Simulation summary

formula, case, method, ligand O–Hf Wiberg bond order, Wiberg bond order from Hf to the ligand's OH, lowest Wiberg index between hafnium and a hydroxo ligand, largest Hf–hydroxide Wiberg bond order, Hf–Ow Wiberg bond index (min), max. WBI(Hf–OH2)
[Hf(HO2)(OH)3(H2O)2](aq), "distorted pentagonal bipyramidal, singlet, ligand bound by 1 O and 1 OH, protonated at coordinated O; ligand, in any protonation state: peroxide", ωB97M-V/SMD//B3LYP-D4 with no outer waters, 0.57, 0.28, 0.70, 0.78, 0.28, 0.30